orthorhombic Lu2Ni3Si5 (space group Ibam), +2% uniaxial strain along [010], other dimensions held
functional: DFT-PBE
mean distance to the nearest neighbour: 2.403 Å
shortest distance from Si to its first shell of neighbours: 2.253 Å
longest distance from Si to its first shell of neighbours: 2.591 Å